DFT results

| Crystal | Symmetry | System | Method | Result |
|---|---|---|---|---|
| MgSnN2 (magnesium tin nitride) | I-42d, No. 122 | (110) face, 5.1 Å thick film | hybrid DFT (HSE06) | electron affinity 3.94 eV |
| RhMoNb14 | P4/mmm, No. 123 | neutral Nb vacancy (V_Nb) (site 2 of 5), 32-atom simulation cell | hybrid DFT (HSE06) | density of states within about 0.4 eV of the Fermi level 0.792 states/eV per atom |